First-principles data

With MACE-MPA-0 (machine-learned potential), we obtain for Pd2AuAgSn4 in P-3m1 (on the lattice of Pd2AuCuSn4) a G_Hill of 20.17 GPa, a Young's modulus (Voigt–Reuss–Hill average) of 56.83 GPa, a C11 of 116.7 GPa, a C12 of 102.0 GPa, a C13 of 74.47 GPa and a C33 of 209.1 GPa.